monoclinic SnGe2S3 in Cm by DFT-PBE → mean distance from the S site to its first shell of neighbours 2.866 Å
monoclinic BiSbS3 in C2/m by PBE+D3(BJ) → mean distance from the S site to its first shell of neighbours 2.766 Å
monoclinic Pb6HgZnS8 in P2/m by DFT-PBE → mean distance from the S site to its first shell of neighbours 2.914 Å
monoclinic TaVS5 in P2/m by DFT-PBEsol → mean distance from the S site to its first shell of neighbours 2.371 Å
monoclinic zirconium disulfide in P21/c by DFT-PBEsol → mean distance from the S site to its first shell of neighbours 2.595 Å
monoclinic PbGe3S4 in Pm by r2SCAN+rVV10 → mean distance from the S site to its first shell of neighbours 2.443 Å
monoclinic TaNbS5 in Pm by DFT-PBE → mean distance from the S site to its first shell of neighbours 2.419 Å
InGa2AlS6 in Cm by DFT-PBEsol → mean distance from the S site to its first shell of neighbours 2.433 Å
monoclinic Al6S7 in P21/m by DFT-PBEsol → mean distance from the S site to its first shell of neighbours 2.418 Å
brezinaite (Cr3S4) by DFT-PBE (remark: not the ground state) → mean distance from the S site to its first shell of neighbours 2.439 Å
monoclinic Ta3VS10 in Pm by DFT (LDA) → mean distance from the S site to its first shell of neighbours 2.341 Å
monoclinic RuFeS4 in P2/m by DFT (LDA) → mean distance from the S site to its first shell of neighbours 2.247 Å
monoclinic NaCuH2S2 in C2 by DFT-PBEsol → mean distance from the S site to its first shell of neighbours 1.375 Å
monoclinic Ni3CdGe4S8 in Pm by DFT-PBE (remark: doubtful: the result may have an error that comes from the set-up or the analysis) → mean distance from the S site to its first shell of neighbours 2.367 Å